PBE+D3(BJ) predicts that NbW3Se8 (Pmm2) (-1% equibiaxial strain in (010)) has a longest distance from Se to its first shell of neighbours of 2.575 Å and a strain normal to the (010) plane of 0.383 %.

PBE+D3(BJ) gives Mo3WSe8 (Pmm2) (+1.5% equibiaxial strain in (010)) a longest distance from Se to its first shell of neighbours of 2.542 Å and a strain normal to the (010) plane of -0.586 %.

GGA-PBEsol predicts that Li4TeSeO8 (Amm2) has a longest distance from Se to its first shell of neighbours of 1.680 Å.

GGA-PBEsol gives In4Te2SeS (Fmm2) a longest distance from Se to its first shell of neighbours of 2.637 Å.

r2SCAN+D3(BJ) predicts that CdSSe4 (Pmn21) (-1.6% uniaxial strain along [100]) has a longest distance from Se to its first shell of neighbours of 2.910 Å and a mean transverse strain of 0.452 %.

r2SCAN+D3(BJ) gives Mo4S3Se4Te (Cm) (+0.8% uniaxial strain along [010]) a longest distance from Se to its first shell of neighbours of 2.534 Å and a mean transverse strain of -0.159 %.

PBE+D3(BJ) gives HfPtSe4 (P2/m) (-2% equibiaxial strain in (100)) a longest distance from Se to its first shell of neighbours of 2.653 Å and a strain normal to the (100) plane of 1.784 %.

PBE+D3(BJ) predicts that Mo2Re2S5Se3 (Cm) (+1.2% biaxial strain in the (100) plane) has a longest distance from Se to its first shell of neighbours of 2.545 Å and a strain normal to the (100) plane of -0.743 %.

rev-vdW-DF2 predicts that PdSeS (Pca21) has a longest distance from Se to its first shell of neighbours of 2.477 Å.

r²SCAN gives TaNSe (P21/c) (+1.6% uniaxial strain along [010]) a longest distance from Se to its first shell of neighbours of 3.415 Å.

rev-vdW-DF2 predicts that ZrPdSe4 (P2/m) (ε_[001] = -1.2%, uniaxial) has a longest distance from Se to its first shell of neighbours of 2.696 Å and a mean transverse strain of 0.369 %.

r²SCAN predicts that Cd4Se2STe (Pmm2) (ε_[100] = +3%, uniaxial) has a longest distance from Se to its first shell of neighbours of 2.679 Å and a mean transverse strain of -1.105 %.

GGA-PBE gives LuScTa2Se8 (Cm) (-1.5% equibiaxial strain in (010)) a longest distance from Se to its first shell of neighbours of 2.849 Å and a strain normal to the (010) plane of 0.951 %.

GGA-PBE predicts that Cd8SSeTe6 (Pmm2) has a longest distance from Se to its first shell of neighbours of 2.714 Å.

r²SCAN predicts that ZnCdIn4Se8 (C2) (ε_[001] = -1%, uniaxial) has a longest distance from Se to its first shell of neighbours of 2.651 Å and a mean transverse strain of 0.237 %.

rev-vdW-DF2 gives SnGeSe2 (Pmc2_1) (+1.5% equibiaxial strain in (001)) a longest distance from Se to its first shell of neighbours of 2.832 Å and a strain normal to the (001) plane of -0.657 %.

rev-vdW-DF2 gives In4ISe2S (Cm) (at 1 GPa) a longest distance from Se to its first shell of neighbours of 2.692 Å and a change in volume of -4.452 %.

PBE+D3(BJ) gives Mo4S7Se (Pm) (ε_[010] = +0.75%, uniaxial) a longest distance from Se to its first shell of neighbours of 2.523 Å and a mean transverse strain of -0.138 %.

GGA-PBEsol gives Mg2Cd2Te3Se (C2) (-1.5% biaxial strain in the (001) plane) a longest distance from Se to its first shell of neighbours of 2.659 Å and a strain normal to the (001) plane of 1.784 %.

r²SCAN gives Cd5S4Se (Cm) (+2% equibiaxial strain in (010)) a longest distance from Se to its first shell of neighbours of 2.674 Å and a strain normal to the (010) plane of -1.962 %.

GGA-PBEsol gives Te2Se7 (P1) (at 0.5 GPa) a longest distance from Se to its first shell of neighbours of 2.657 Å and a change in volume of -1.753 %.

PBE+D3(BJ) predicts that Bi2Sb2Se3Te3 (Cm) (ε_[010] = -2%, uniaxial) has a longest distance from Se to its first shell of neighbours of 2.895 Å and a mean transverse strain of 0.676 %.

rev-vdW-DF2 gives Mo4SSe7 (Pm) (-1.5% equibiaxial strain in (001)) a longest distance from Se to its first shell of neighbours of 2.537 Å and a strain normal to the (001) plane of 0.700 %.

r2SCAN+D3(BJ) gives Mo2S3Se (P2_1/m) (+1.2% equibiaxial strain in (001)) a longest distance from Se to its first shell of neighbours of 2.530 Å and a strain normal to the (001) plane of -0.486 %.

r²SCAN gives Sn4Ge4SeTe7 (Cm) (-0.75% biaxial strain in the (100) plane) a longest distance from Se to its first shell of neighbours of 3.354 Å and a strain normal to the (100) plane of 1.091 %.

r²SCAN gives In6Se7 (P21/m) (+1.6% uniaxial strain along [010]) a longest distance from Se to its first shell of neighbours of 3.151 Å and a mean transverse strain of -0.505 %.

GGA-PBE gives Sn5S4Se (Immm) a longest distance from Se to its first shell of neighbours of 3.008 Å.

GGA-PBE predicts that SnGe2Se3 (Cm) (-0.8% equibiaxial strain in (001)) has a longest distance from Se to its first shell of neighbours of 3.244 Å and a strain normal to the (001) plane of 0.997 %.

GGA-PBE predicts that monoclinic Cr3Se4 (C2/m) (ε_[010] = -0.8%, uniaxial) has a longest distance from Se to its first shell of neighbours of 2.649 Å and a mean transverse strain of 0.225 %.

LDA gives Hg6S2SeTe3 (Cm) (-2% equibiaxial strain in (001)) a longest distance from Se to its first shell of neighbours of 2.706 Å and a strain normal to the (001) plane of 2.408 %.

r2SCAN+rVV10 gives Mo3VSe4Te4 (Cm) (ε_[100] = -0.5%, uniaxial) a longest distance from Se to its first shell of neighbours of 2.542 Å and a mean transverse strain of 0.045 %.

GGA-PBEsol predicts that Pb7Bi4Se13 (C2/m) (+1% uniaxial strain along [100]) has a longest distance from Se to its first shell of neighbours of 3.586 Å and a mean transverse strain of -0.362 %.